r²SCAN+D3(BJ)-ATM predicts that a neutral N interstitial in delta′-NbN [P63/mmc] (36-atom cell) has a D(E) averaged from about 0.4 eV below to about 0.4 eV above E$_{F}$ of 0.222 states/eV per atom.
DFT (PBEsol) gives Al substituting for Si (6-fold site) in NbReSi [P31m] (1 in 9) a D(E) averaged from about 0.4 eV below to about 0.4 eV above E$_{F}$ of 0.539 states/eV per atom.
DFT (PBEsol) gives $\mathrm{Cu_{Fe}}$ in skutterudite FeSb$_{3}$ (substituted fraction x = 1/8) (remark: doubtful) a D(E) averaged from about 0.4 eV below to about 0.4 eV above E$_{F}$ of 0.604 states/eV per atom, a DOS spin polarization near E$_{F}$ of -46.74 % and a total magnetic moment per cell of 4.435 μ_B.
DFT-LDA gives a neutral S-on-Pt antisite (next to 2 S and 4 Se) in TiPt3SSe7 [Pm] (24-atom cell) (remark: doubtful: the average over energy may be far from the value at the Fermi level itself, and can even change the other way) a D(E) averaged from about 0.4 eV below to about 0.4 eV above E$_{F}$ of 0.269 states/eV per atom.
DFT (PBEsol) gives $\mathrm{Cs_{Sr}}$ in bcc Sr (6.25% Cs doping) (remark: doubtful: the average over energy may be far from the value at the Fermi level itself, and can even change the other way) a D(E) averaged from about 0.4 eV below to about 0.4 eV above E$_{F}$ of 1.286 states/eV per atom.
DFT (PBE) gives Au$_{2}$PbP$_{2}$ [No. 63] a D(E) averaged from about 0.4 eV below to about 0.4 eV above E$_{F}$ of 0.333 states/eV per atom.
DFT (PBE) gives $\mathrm{Hf_{Ti}}$ in TiTa$_{2}$NbC$_{4}$ [No. 160] (substituted fraction x = 1/4) a D(E) averaged from about 0.4 eV below to about 0.4 eV above E$_{F}$ of 0.324 states/eV per atom.
DFT (PBEsol) predicts that Hf2Ti2NbC3N2 [Imm2] has a D(E) averaged from about 0.4 eV below to about 0.4 eV above E$_{F}$ of 0.306 states/eV per atom and a Hf$_{2}$Ti$_{2}$NbN$_{5}$–Hf$_{2}$Ti$_{2}$NbC$_{5}$ mixing energy (Imm2 endmembers as reference) of -41.46 meV/atom.
DFT (PBE) predicts that $\mathrm{Cd_{Na}}$ in NaPd$_{3}$O$_{4}$ [No. 223] (substituted fraction x = 1/4) (remark: doubtful) has a D(E) averaged from about 0.4 eV below to about 0.4 eV above E$_{F}$ of 0.387 states/eV per atom.
SCAN predicts that $\mathrm{Nb_{Ta}}$ in AlB2-type TaB$_{2}$ (12.5% Nb doping) has a D(E) averaged from about 0.4 eV below to about 0.4 eV above E$_{F}$ of 0.301 states/eV per atom.
DFT-LDA gives $\mathrm{B_{Ag}}$ in hcp Ag (substituted fraction x = 1/36) a D(E) averaged from about 0.4 eV below to about 0.4 eV above E$_{F}$ of 0.282 states/eV per atom.
DFT (PBEsol) gives HfTiC$_{2}$ [No. 166] a D(E) averaged from about 0.4 eV below to about 0.4 eV above E$_{F}$ of 0.164 states/eV per atom.
DFT (PBEsol) predicts that Mo$_{6}$C$_{5}$ [No. 12] has a D(E) averaged from about 0.4 eV below to about 0.4 eV above E$_{F}$ of 0.590 states/eV per atom.
DFT (PBE) gives a neutral Si vacancy (5-fold site) in BaPtSi3 [I4mm] (25-atom cell) a D(E) averaged from about 0.4 eV below to about 0.4 eV above E$_{F}$ of 0.322 states/eV per atom.
DFT-LDA gives ZrTiC$_{2}$ [No. 166] a D(E) averaged from about 0.4 eV below to about 0.4 eV above E$_{F}$ of 0.169 states/eV per atom.
DFT (PBEsol) gives $\mathrm{Bi_{Zn}}$ in fcc Zn (substituted fraction x = 1/27) a D(E) averaged from about 0.4 eV below to about 0.4 eV above E$_{F}$ of 0.272 states/eV per atom.
DFT (PBEsol) predicts that $\mathrm{As_{Si}}$ (next to 1 Mo, 5 Pt and 2 Si) in MoPt$_{2}$Si$_{3}$ [No. 26] (substituted fraction x = 1/12) has a D(E) averaged from about 0.4 eV below to about 0.4 eV above E$_{F}$ of 0.235 states/eV per atom.
rev-vdW-DF2 predicts that $\mathrm{Fe_{Mo}}$ in NbMoSe$_{2}$Te$_{2}$ [No. 156] (substituted fraction x = 1/4) has a D(E) averaged from about 0.4 eV below to about 0.4 eV above E$_{F}$ of 0.591 states/eV per atom, a DOS spin polarization near E$_{F}$ of 12.78 %, a total magnetic moment per cell of 1.472 μ_B and a highest spin magnetic moment among all atomic sites of 1.664 μ_B.
DFT (PBEsol) predicts that MnNiP [No. 189] has a D(E) averaged from about 0.4 eV below to about 0.4 eV above E$_{F}$ of 0.647 states/eV per atom and a highest spin magnetic moment among all atomic sites of 2.139 μ_B.
DFT (PBE) predicts that $\mathrm{F_{O}}$ (next to 2 Ir and 1 Ti) in TiIrO$_{4}$ [No. 65] (substituted fraction x = 1/16) has a D(E) averaged from about 0.4 eV below to about 0.4 eV above E$_{F}$ of 0.320 states/eV per atom.
r2SCAN meta-GGA predicts that $\mathrm{Se_{Sb}}$ (next to 1 Ga and 3 In) in InGa$_{2}$AsSb$_{2}$ [No. 156] (substituted fraction x = 1/8) has a D(E) averaged from about 0.4 eV below to about 0.4 eV above E$_{F}$ of 0.116 states/eV per atom.
DFT (PBEsol) predicts that W4Ge3Si5 [Pm] has a D(E) averaged from about 0.4 eV below to about 0.4 eV above E$_{F}$ of 0.180 states/eV per atom.
r²SCAN+SOC gives $\mathrm{W_{Mo}}$ (site 2 of 2) in δ-MoN [No. 186] (substituted fraction x = 1/16) a D(E) averaged from about 0.4 eV below to about 0.4 eV above E$_{F}$ of 0.377 states/eV per atom.
DFT (PBE) gives Hf2Al [I4/mcm] a D(E) averaged from about 0.4 eV below to about 0.4 eV above E$_{F}$ of 0.990 states/eV per atom.
DFT (PBE) gives a 2D slab of Ta$_{3}$Se$_{4}$S$_{2}$ a D(E) averaged from about 0.4 eV below to about 0.4 eV above E$_{F}$ of 0.453 states/eV per atom.
DFT-LDA gives $\mathrm{S_{Se}}$ in Cu$_{2}$OSe [No. 5] (substituted fraction x = 1/8) a D(E) averaged from about 0.4 eV below to about 0.4 eV above E$_{F}$ of 0.388 states/eV per atom.
vdW-DF-cx gives a neutral Ge vacancy in W2MoGe2Si4 [Fmm2] (27-atom cell) a D(E) averaged from about 0.4 eV below to about 0.4 eV above E$_{F}$ of 0.375 states/eV per atom.
r2SCAN meta-GGA gives $\mathrm{V_{Pt}}^{×}$ (next to 2 Ge, 4 Pd and 4 Si) in Pd$_{2}$Pt$_{2}$GeSi$_{3}$ [No. 6] (32-atom supercell) a D(E) averaged from about 0.4 eV below to about 0.4 eV above E$_{F}$ of 0.263 states/eV per atom.
DFT-LDA predicts that Ta$_{2}$TiMoS$_{8}$ [No. 25] has a D(E) averaged from about 0.4 eV below to about 0.4 eV above E$_{F}$ of 0.620 states/eV per atom.
r2SCAN meta-GGA gives Hf$_{2}$CN [No. 10] a D(E) averaged from about 0.4 eV below to about 0.4 eV above E$_{F}$ of 0.215 states/eV per atom.
r2SCAN meta-GGA predicts that PtCdGa [No. 216] has a D(E) averaged from about 0.4 eV below to about 0.4 eV above E$_{F}$ of 0.392 states/eV per atom.
vdW-DF gives $\mathrm{Fe_{Ni}}$ in NiO [No. 139] (25% Fe-doped, under +2.4% (001) epitaxial strain) (remark: not the ground state) a D(E) averaged from about 0.4 eV below to about 0.4 eV above E$_{F}$ of 0.714 states/eV per atom, a DOS spin polarization near E$_{F}$ of -71.04 %, a total magnetic moment per cell of 9.928 μ_B and a highest spin magnetic moment among all atomic sites of 3.856 μ_B.